| Crystal | Space group | measured | Functional | Remark | Result |
|---|---|---|---|---|---|
| rocksalt silver(I) fluoride | - | zone-centre LO phonon 9.6 THz, or 320 cm⁻¹ (NaCl structure) | vdW-DF-cx | the same as without the splitting, since it is a metal in vdW-DF-cx | highest phonon at Γ with LO-TO splitting 191 cm⁻¹ |
| 2H-tin(IV) sulfide | #164 | - | revPBE | it relaxed far from the starting structure | volume 34.5 Å³/atom |
| AlV4S8 | F-43m | - | PBE+D3 | - | net moment 0.08 μB/atom |
| ETO | #221 | - | DFT-PBE | - | energy of formation -3.13 eV/atom |